First-principles data

[r²SCAN+rVV10] W-site-doped 2H-WSe2 (P63/mmc) with an atomic ratio Os/(W + Os) of 4.17% (6.7×10²⁰ cm⁻³), bulk layered crystal, periodic array of neutral dopants, at the undoped r2SCAN+rVV10 lattice, site symmetry mm2 (remark: not checked against measurements): mean NN distance d_NN of Os = 2.507 angstrom, shortest nearest-neighbour bond length at the osmium atom = 2.437 angstrom, longest bond distance from Os to its first coordination shell = 2.542 angstrom, Os off-center displacement = 0.32 angstrom, mean bond distance between the atom to be replaced and its first neighbours in the perfect host crystal = 2.533 angstrom, mean stress-free linear lattice strain = 0.039 %